| Compound | Space group | Case | Theory | Remark | Result | observed |
|---|---|---|---|---|---|---|
| RuSn2 | I4/mcm | Fe substituting for Ru, 25% Fe | HISS | - | density of states within about 0.4 eV of the Fermi level 0.256 states/eV per atom; spin polarisation near the Fermi level -12.28 %; net spin moment of the cell 3.201 μB; largest spin moment on one atom 2.968 μB | - |
| (100)-oriented CsCaMnCl₆ surface | C2, monoclinic | 6.9 Å thick layer | DFT-PBEsol | - | net magnetic moment 0.44 μB/atom | - |
| hexagonal BTO | - | substitutional Sc impurity at the Ti site (site 1 of 2), site fraction 1/6 | DFT-PBEsol | doubtful: the cell's symmetry or starting geometry may have kept it from a lower structure | calculated widest gap near the Fermi level 2.179 eV; calculated gap between filled and empty levels 0.000 eV | undoped BaTiO3 (P4mm): band gap 3.4 eV (bulk) |
| InSnSb | P3m1, trigonal | - | DFT-r2SCAN | - | lattice constant a 4.337 Å; lattice constant c 5.441 Å; density 6.657 g/cm³; mean distance to the nearest neighbour 3.023 Å; shortest distance between two atoms 2.979 Å | - |
| WMoAl₂ | P4mm, tetragonal | - | mBEEF | doubtful: it includes the strain energy of another functional's geometry | formation energy -0.20 eV/atom | - |
| MoAl₅ | P6₃22, hexagonal | substitutional Sb impurity at the Al site (site 1 of 3), site fraction 1/30 | DFT-PBEsol | - | density of states within about 0.4 eV of the Fermi level 0.234 states/eV per atom | - |
| Sc₂Co₂Zn | - | film, in (100) orientation,, around 10 Å in thickness, indices relative to the ordered structure's axes, outermost Co exchanged for Ni | DFT-PBEsol | - | density of states within about 0.2 eV of the Fermi level 0.831 states/eV per atom | - |
| TiFeIrGa | F4̄3m, cubic | - | DFT-r2SCAN | - | lattice constant a 5.956 Å | - |